r2SCAN+SOC gives RuV2 (P-3m1, trigonal) (remark: doubtful: the average over energy may be far from the value at the Fermi level itself, and can even change the other way) a density of states within about 0.4 eV of the Fermi energy of 0.646 states/eV per atom.

PET-OMat-S (machine-learned potential) predicts that Ag4AuIn (C2/m, monoclinic) has a Voigt–Reuss–Hill shear modulus of 19.31 GPa, a Hill Young's modulus EH of 54.03 GPa, a νH of 0.399, a polycrystalline P-wave velocity of 3.222 km s⁻¹, a vt (polycrystal) of 1.320 km s⁻¹ and an elastic Debye temperature θD of 168.0 K.

PBEsol predicts that CoCuInSb (Pmn21) has a ΔHf of 0.03 eV/atom.

HSE06 predicts that a neutral Ge-on-Sn antisite (3-fold site) in SnGe3S2Se2 (Cm) (32-atom cell, from the pure elements) (remark: doubtful: it includes the strain energy of another functional's geometry) has a ΔEf of 0.46 eV.

PBEsol predicts that a Rb dopant on a Sr site (Rb_{Sr}) (10-fold site) in O5Sr3Ti (I4/mcm, tetragonal) (1 in 12) has an energy of substitution of 3.48 eV.

HSEsol predicts that A15 GeMo3 has a density of states within about 0.4 eV of the Fermi energy of 0.393 states/eV per atom.

SevenNet-0 (machine-learned potential) predicts that SSeTlY (P63mc, hexagonal) has a lowest Γ-point phonon frequency excluding acoustic modes (imaginary reported as negative) of 25.00 cm^-1.

SCAN+rVV10 gives FeKO3 (R-3m, rhombohedral) a density of states within about 0.4 eV of the Fermi energy of 0.365 states/eV per atom.

HSE06 predicts that BrClSn (Pnma, orthorhombic) has a calculated largest spacing between adjacent energy levels near the Fermi level of 3.399 eV and a calculated E_LUMO − E_HOMO of 3.399 eV.

SOGGA gives a Bi dopant on a Sn site (Bi_{Sn}) (site 2 of 4) in Ge5SiSn4 (Cm, monoclinic) (1 in 12) (remark: doubtful: it includes the strain energy of another functional's geometry) an energy of substitution of 0.90 eV.

HSE06 predicts that a (100)-oriented surface of BiBrSr4Te2 (I4/mmm, tetragonal) (13.2 Å film) has a calculated band gap Eg of 1.76 eV.

rVV10 predicts that a 2D sheet of S4Se2Sn2Zr (C2/m, monoclinic) (2 layers) has a direction-averaged hole mass mh (harmonic mean) of 0.579 m_e.